Computed values

1. bare a-Al2O3 surface, Al atom (bonded to 3 Cl, and to 2 O of the surface) of intact adsorbed AlCl3, at a coverage of 0.90/nm²: r2SCAN ΔSCF on r2SCAN+rVV10 geometries (remark: its lab check passed, but had no case like this; one small patch, and a learned potential made the glass; partly dissociated, with a bond stretched by over 18%; its calibration, in a metal, may not carry over; a bond of the surface opens) core-level Al 2p3/2 binding energy (from the vacuum level of the adsorbate-free surface, calibrated to one measured line) 81.17 eV